Simulation summary

With r2SCAN+rVV10, we obtain for the reaction C4H11N* → C4H8 + H2N* + H* at a full inhibitor layer of butylamine (bound by BuNH2 → C4H11N*; 1.7 per nm²) on NH<sub>2</sub>/NH-terminated amorphous Si<sub>3</sub>N<sub>4</sub> (4.3 NH<sub>2</sub>/nm², 4.3 NH/nm²) (slab cell with a surface area of 1.16 nm²) (remark: this method missed its lab check on layers' densities and losses; its edge-sharing tetrahedra may be unusually reactive; one patch of a glass that a learned potential made; other bonds change too; the slab has a lower form) a highest energy barrier from a minimum lying on the path itself of 1.60 eV and an E<sub>des</sub> of the gaseous product of 0.48 eV.